Computed values

r²SCAN on r²SCAN+rVV10 geometries gives the reaction Si-C + HF → Si-F + H-C of one molecule with one Si-C bond in organosilicate glass (SiCOH) with CH2 as a quarter of its bridges (modelled as Si32C16O48H32) (at one 1.86 Å bond picked as typical, with the attacked Si bonded to 2 O and 2 C, and the leaving C to 2 H and 2 Si at angles of 107°, 110° and 115° to the bond) (remark: the same calculation in r2SCAN+rVV10 missed its lab check on reaction energies; the glass is a bond-switching model) a reaction energy (from the free gas and the empty glass, negative if favourable) of -0.48 eV. transition-state theory on optB88-vdW//r²SCAN+rVV10 gives bis(cyclopentadienyl)ruthenium adsorbed on a full inhibitor layer of aniline (bound by aniline → C6H6N* + ½ H2; 1.9 per nm²) on clean Ru(0001) surface (cell footprint 1.57 nm²) (remark: not checked against measurements; with estimated vibrations) a Arrhenius activation energy of molecular desorption (250 °C) of 0.86 eV, a log10 of the rate constant of molecular desorption in s⁻¹ (150 °C) of 6.1, a log10 of the rate constant of molecular desorption in s⁻¹ (250 °C) of 8.1 and a log10 of the rate constant of molecular desorption in s⁻¹ (350 °C) of 9.4. LAK on r²SCAN geometries gives an In atom (bonded to 5 O; 3.15 Å from the defect) at an O vacancy holding one H (charge +1; as H on metal; the missing O was bonded to 2 In and 1 Ga; nearest metals Ga at 1.6 Å, In at 2.1 Å, In at 2.9 Å, In at 3.1 Å and Ga at 3.2 Å) in amorphous In-Ga-Zn-O (In:Ga:Zn = 4:2:3) (remark: such values missed their lab check, which had only other elements; a learned potential made the glass) a quadrupole coupling C_Q of ¹¹⁵In of 198 MHz. DFT (r2SCAN) predicts that Be on Al's site in alpha-AlF3 (R-3c) has a Bader charge of the Be atom (defect charge -1) of 1.83 e.